[GGA-PBEsol] orthorhombic titanium silicide TiSi₂ [#70], C54 cell with b < a < c, [110] tension with full relaxation of lateral and shear stresses (remark: the same calculation in r2SCAN missed its lab check): ideal tensile strength σ_ideal at the first Cauchy stress maximum = 26.4 GPa